Simulation summary

According to r2SCAN+D3(BJ), Ag_{Ta} in rhombohedral TaS2 (space group R-3m) (1 out of 8) has a density of states within about 0.4 eV of the Fermi level of 0.447 states/eV per atom.